Simulation summary

When a V_O + NH complex near the a-HfO₂/a-SiO₂ interface (depth in a-SiO₂ = 5.5 Å, relative to interface 1) is calculated with HSE06 (remark: one site in one model; this method missed its lab check), the E(+2/+1) − EV, with EV of amorphous HfO₂ is 0.23 eV and the E(+1/0) − EV, with EV of amorphous HfO₂ is 0.75 eV.
We ran r²SCAN on Si₃Ge:Te (P-4m2, [Te] = 3.8×10²⁰ cm⁻³, 3.12% of Ge sites) (ordered alloy, periodically repeated neutral dopants, lattice constants fixed at the undoped r2SCAN values, no SOC) (remark: not checked against measurements; the sampled k-points may miss some valleys) and found that its EF − EC (undoped host with the same number of electrons in jellium) is 0.398 eV.
When a surface O atom (bonded to 2 H and Al; accepting an H bond from O, donating an H bond to O; 0.1 Å above the adsorbate-free surface's top heavy atom) beside reacted HCl (split into Cl (on Al) and H (on O)) on hydroxylated α-Al₂O₃(11̄02) substrate with 4.1 × 10¹⁴ terminal and 4.1 × 10¹⁴ bridging OH groups per cm² (surface coverage 0.82 nm⁻²) is calculated with PBEsol ΔSCF on r²SCAN+rVV10 geometries (remark: its lab check passed, but had no case like this; other products may be lower), the O 1s BE (vs. E_vac of the adsorbate-free surface, one-point calibration to experiment) is 538.89 eV and the O 1s chemical shift referenced to the substrate's own O 1s line is 3.02 eV.
When the gas-phase conversion of VOCl₃ to VO(HCOO)Cl₂ via protonolysis by HCOOH with release of HCl is calculated with ωB97X-D3(BJ), the activation entropy at 298 K and 1 bar relative to the separated reactants on the singlet surface is -168.4 J/(mol K) and the ZPE correction to the singlet barrier height measured from the isolated reactants is -6.9 kJ mol⁻¹.
When Na on Y's site in YAG (Y3Al5O12) in Ia-3d is calculated with DD-RSH-CAM (remark: this charge state isn't settled), the distance between Na and its nearest neighbor O in the +4 charge state is 2.14 angstrom, the displacement of Na from the lattice site in charge state +4 is 0.54 angstrom, the distance between Na and its nearest neighbor O in the +3 charge state is 2.18 angstrom and the displacement of Na from the lattice site in charge state +3 is 0.52 angstrom.
When an additional W atom in porous low-k organosilicate (SiCOH) containing two CH3 groups for every three Si (+2 charge state, Fermi level at the middle of the gap, averaged over supercells using the most stable site in each) is calculated with r²SCAN (remark: not checked against measurements; the glass is a bond-switching model), the heat of solution relative to bulk W is 7.63 eV and the E_sol (ref. free W atom) is -0.30 eV.
We ran HSE06 on a Rh substitutional on Mg in ordered Mg₀.₅Zn₀.₅Se in No. 115 (alloy with ordered site occupancies) and found that its ZPL for capture of a valence-band hole (initial charge state -1) is 2.26 eV, its relaxation energy E_rel (hole capture, initial charge -1) is 0.41 eV, its mean phonon energy ħω for hole capture at q = -1 is 20 meV, its lower bound on the Huang–Rhys factor S for hole capture in charge state -1 is 20.1, its classical activation barrier to radiationless hole capture at a centre of charge -1 is 2.11 eV and its Eem (radiative h⁺ capture, initial charge -1) is 1.85 eV.
We ran r²SCAN on Sr:HfO₂ in the antipolar Pbca phase, 6.25 cation% Sr, with compensating V_O on 3.12% of O sites (epitaxially strained to the (001) plane of the polar phase at -2% biaxial strain, in its own lowest-energy orientation, single Hf₃₀Sr₂O₆₂ SQS) (remark: not checked against measurements) and found that its smallest of the three pseudocubic lattice parameters is 4.935 angstrom, its bpc (apc ≤ bpc ≤ cpc) is 5.168 angstrom and its largest pseudocubic lattice parameter is 5.262 angstrom.
When a Cr substitutional on Ga in alpha-gallium sesquioxide (defect conc. 1E20/cm³, zero charge, 3 unpaired e⁻, directional avg.) is calculated with HSE06 (partly with r²SCAN force constants) + T-matrix and Boltzmann transport (remark: the same calculation in r2SCAN missed its lab check; leaves out scattering by the defect's spin or reorientation), the phonon thermal conductivity degradation (T = 300 K) is 1.9 % and the defect-induced thermal resistivity at 300 K is 1.3 m K/kW.
When an In atom (bonded to 6 O; 3.65 Å from the defect) at an O vacancy holding one H (charge +1; as H on metal; the missing O was bonded to 2 In and 1 Ga; nearest metals In at 2.1 Å, In at 2.3 Å, Ga at 2.7 Å, Zn at 3.0 Å and Ga at 3.2 Å) in amorphous In-Ga-Zn oxide (In:Ga:Zn = 2:1:3) is calculated with r²SCAN (remark: not checked against measurements; a learned potential made the glass; includes a lasting rearrangement of the glass; without the cell's charged background, about 0.2 eV higher per unit of positive charge; with the core hole its sign may differ), the initial-state In 1s core-level binding energy shift relative to the In average in the defect-free film is -0.05 eV and the In 1s binding energy shift in the initial-state approximation, relative to the same atom without the defect is 0.00 eV.
We ran rev-vdW-DF2 on SiHCl₃* → SiCl₃* + H* on Ru/Si-terminated CsCl-type RuSi(110) with 14.4 Si/nm² preadsorbed (cell cross-section 0.97 nm^2) (remark: this method missed its lab check on clean surfaces' barriers; the surface itself rearranges) and found that its reverse activation barrier from the separately adsorbed products is 1.30 eV.
When H₃O⁺-assisted hydrolysis of Ti(OH)₃–OTi(OH)₃ (a cluster mimicking TiO₂) at the Ti–O bond in water (explicit solvation by 6 extra waters, 1 molar etchant, hydrolytic mechanism) is calculated with LC-ωPBE-D3(BJ)/SMD//B3LYP-D4 (remark: this method missed its lab check; the metal has fewer neighbors than in many solids, so may react far more easily than its film; the metal may hold too few waters; ωB97M-V's barriers on metals are below measured ones; forms with a further bridge, which can be much lower, were left out), the ΔG‡ at 25 °C (maximum rise in G from the reactants or any prior minimum) is 43.4 kJ mol⁻¹ and the log10 of the reaction rate per bond in 1/s from the Eyring equation at 25 °C with 1 M etchant is 5.2.
We ran LAK on r²SCAN geometries on a Zn atom (bonded to 4 O; 2.44 Å from the defect) at an O vacancy holding two H (charge +2; as one H on metal and a hydroxyl; the missing O was bonded to 1 Ga and 3 Zn; nearest metals Ga at 1.7 Å, Zn at 2.1 Å, Zn at 2.3 Å, Zn at 2.9 Å and Ga at 3.4 Å) in amorphous Ga-Zn oxide (Ga:Zn = 1:2) (remark: such values missed their lab check; a learned potential made the glass; the sign means little, as η is near 1) and found that its QCC C_Q for Zn-67 is 20.4 MHz.
We ran r²SCAN on interstitial He in aluminium in No. 225 (alternative low-energy site, He coordinated by 4 Al, 1.72 Å from the nearest ideal Al position) (remark: not checked against measurements) and found that its E − E_ref (no ZPE, ref. = most stable site in r2SCAN, with He adjacent to 6 Al) is 0.09 eV.
We ran r²SCAN on an O vacancy holding two H in amorphous Ga-Zn oxide (Ga:Zn = 1:5) (averaged over sites) (remark: a learned potential made the glass; not checked against measurements; the RPA puts such levels lower in energy) and found that its E_CBM - E(2+/0) is -0.21 eV and its Ec − E(+2/0), both charge states taken after any downhill hop is -0.19 eV.
We ran r²SCAN on diffusion of Ru along the Σ11 (113)[11̄0] symmetric tilt GB in fcc Cu (remark: this method missed its lab check) and found that its segregation energy relative to the most stable site in bulk Cu (negative = favourable) is 0.00 eV.
We ran r²SCAN-D4//ωB97X-D3(BJ) on the gas-phase conversion of GeH₄ to GeH₃OCH₂CH₃ via protonolysis by CH₃CH₂OH with release of H₂ (remark: the same calculation in ωB97M-V missed its lab check on activation energies) and found that its enthalpy barrier at 298 K with respect to the free reactants on the singlet potential energy surface is 158.4 kJ mol⁻¹.
We ran r²SCAN+rVV10 on the band of the symmetric Si-C stretch of CH3 bonded to Si (mixed with the symmetric Si-O stretch of O bonded to two Si; the lower in wavenumber of 2 such; one mode per cell) at the reacting site after the step O-H* + SiMe3(NMe2) → O-SiMe3* + HNMe2 on Si₀.₅Ge₀.₅(100) surface with OH on the dimer Si and H on the dimer Ge, in a zigzag pattern along each row (supercell cross-section 1.2 nm²) (remark: one random arrangement of the alloy; the product may have lower forms) and found that its average length of the stretching bonds is 1.863 angstrom, its Cartesian IFC between the bonded atoms in the bond direction is 14.8 eV/Å² and its relative weight of the specified vibration in the band is 36 %.
We ran rev-vdW-DF2 on CH₃C(CH₃)N* → CH₃C(CH₂)N* + H* on the Al-terminated NiAl(100) surface and found that its carbon-hydrogen distance in the activated complex (bond being broken) is 1.70 angstrom, its transition-state imaginary-mode wavenumber with immobile slab atoms, sign dropped is 806 cm^-1, its net Bader charge of the adsorbate at the transition state is -1.73 e and its ΔZPE‡ (forward) is -0.18 eV.
When an O atom (bonded to 3 In and 1 Zn; 2.69 Å from the defect) at an O vacancy with one H 2.1 Å away (charge -1; as H on metal; the missing O was bonded to 3 In; the metals nearest to the vacant site are In at 1.8 Å, In at 2.1 Å, In at 2.5 Å, In at 3.7 Å and In at 3.7 Å) in amorphous 3:1:2 indium-gallium-zinc oxide is calculated with r²SCAN (remark: such values missed their lab check; a learned potential made the glass; the structure isn't a minimum in HSE06; it may ionize in a larger cell; metals trap two of the electrons, and in HSE06 such forms are almost never as stable as charge +1), the electric quadrupole coupling constant C_Q of the O-17 nucleus is 0.98 MHz and the ηQ is 0.76.
When the recoil ejection of Ru from the surface of Ru(0001), with a quarter layer of O in hcp hollows (2×2) (kick along the outward normal to Ru, 10 Ru-Ru and 1 Ru-O bonds to the surface, 1.14 Å below the highest atom, 1.01 nm² cell at 0 K, one trajectory at 9.66 eV recoil) is calculated with r²SCAN molecular dynamics, the pull-back force on Ru at 13.82 fs is 4.00 eV/Å, the pull-back force on Ru at 25.67 fs is 2.21 eV/Å, the pull-back force on Ru at 41.13 fs is 2.60 eV/Å, the pull-back force on Ru at 58.47 fs is 2.69 eV/Å, the pull-back force on Ru at 76.47 fs is 2.25 eV/Å and the pull-back force on Ru at 97.47 fs is 1.95 eV/Å.
We ran HSE06 on r²SCAN+rVV10 geometries on polar orthorhombic (Pca21) Hf0.5Zr0.5O2 with Al on 3.12% of the cation sites and P on 3.12% of the cation sites (stress-free, one quasi-random Hf15Zr15AlPO64 cell, uniform polarization reversal through the tetragonal structure) (remark: the tetragonal structure is distorted) and found that its calculated bandgap energy (at the transition state) is 5.55 eV.
When an In atom (bonded to 5 O at 2.03 to 2.48 Å) in amorphous 3:1:1 indium-gallium-zinc oxide (quenched structure 5, no defects) is calculated with r²SCAN (remark: such values missed their lab check, which had only other elements; a learned potential made the glass), the QCC C_Q for In-115 is 272 MHz and the ηQ is 0.38.
We ran RPBE//rev-vdW-DF2 on Ni(iPr-dad)2 adsorbed on Ni/Si-terminated NiSi(111) precovered with 1.3 N(CH3)2 per nm² (1.54 nm² cell, iPr-dad: 1,4-diisopropyl-1,4-diazabutadiene) (remark: the same calculation in rev-vdW-DF2 missed its lab check on clean surfaces) and found that its binding energy to the surface (negative if bound) is 0.63 eV and its change in adsorption energy relative to the clean surface (positive = weaker binding) is -0.26 eV.